Calculated properties

At the r²SCAN+rVV10 level, a substrate-free ZrO2 film 6 cation layers thick, cut parallel to the (110) plane of the tetragonal P42/nmc crystal (indexed on a 3.6 × 3.6 × 5.2 Å cell, with 1 × (O replaced by 2 F) on each face per 26 Å² cell) (remark: not checked against measurements; it may have no barrier to the lower form; only metastable) shows a ΔE above the lowest-energy configuration found for the same film of 161 meV per cation.

At the r²SCAN+rVV10 level, a substrate-free Hf0.5Zr0.5O2 film 6 cation layers thick, cut parallel to the (110) plane of the tetragonal P42/nmc crystal (indexed on a 3.6 × 3.6 × 5.2 Å cell, Hf and Zr in alternate planes, with 1 H2O taken up on each face per 26 Å² cell) (remark: not checked against measurements; it may have no barrier to the lower form; only metastable) shows a ΔE above the lowest-energy configuration found for the same film of 171 meV per cation.